{"compound": "MgZn₃Te₄", "space_group": "I-42m, no. 121", "method": "r2SCAN+rVV10", "net magnetic moment μ [μB per atom]": 0.00}
{"compound": "CoAl₃O₆", "space_group": "Pc, no. 7", "method": "DFT (r2SCAN)", "net magnetic moment μ [μB per atom]": 0.00}
{"compound": "Sc₃Zr₆Ga₂Ge₆Te", "space_group": "Pmmn, no. 59", "method": "r2SCAN+rVV10", "net magnetic moment μ [μB per atom]": 0.00}
{"compound": "ThOs₂Si", "space_group": "Cmcm, no. 63", "method": "r2SCAN+rVV10", "net magnetic moment μ [μB per atom]": 0.00}
{"compound": "NbF₄", "space_group": "I4/mmm, no. 139", "method": "r2SCAN+rVV10", "net magnetic moment μ [μB per atom]": 0.00}
{"compound": "Lu₂InSi₂", "space_group": "P4/mbm, no. 127", "method": "DFT (r2SCAN)", "net magnetic moment μ [μB per atom]": 0.00}
{"compound": "Ta₃V₂BeSi₃", "space_group": "Pnma, no. 62", "method": "DFT (r2SCAN)", "net magnetic moment μ [μB per atom]": 0.00}
{"compound": "Ca₂RhNbO₆", "space_group": "P2₁/c, no. 14", "method": "r2SCANh", "net magnetic moment μ [μB per atom]": 0.00}
{"compound": "TlNb₁₂WO₃₃", "space_group": "Pmmm, no. 47", "method": "DFT (r2SCAN)", "remark": "the magnetic order is undecided", "net magnetic moment μ [μB per atom]": 0.02}
{"compound": "La3MnSi5", "space_group": "Fdd2", "method": "DFT (r2SCAN)", "net magnetic moment μ [μB per atom]": 0.41}
{"compound": "Zn3Ga6Al4Ge3P16", "space_group": "P-43n", "method": "r2SCAN+rVV10", "net magnetic moment μ [μB per atom]": 0.00}
{"compound": "CsSc₄S₆", "space_group": "P2₁/m, no. 11", "method": "DFT (r2SCAN)", "net magnetic moment μ [μB per atom]": 0.00}
{"compound": "BaRuO₄", "space_group": "Pnma, no. 62", "method": "DFT (r2SCAN)", "net magnetic moment μ [μB per atom]": 0.00}
{"compound": "Bi₃Pd₃O₁₁", "space_group": "Pn-3, no. 201", "method": "DFT (r2SCAN)", "remark": "the magnetic order is undecided", "net magnetic moment μ [μB per atom]": 0.05}
{"compound": "cubic SrMnO₃", "method": "hybrid DFT (HSE06)", "net magnetic moment μ [μB per atom]": 0.00}
{"compound": "Be5Sb2Te4", "space_group": "Pnma", "method": "r2SCAN+rVV10", "net magnetic moment μ [μB per atom]": 0.00}